Simulation summary

trigonal NaScS₂ (space group P3̄m1) by hybrid DFT (HSE06) -> mean electron mass 0.88 m_e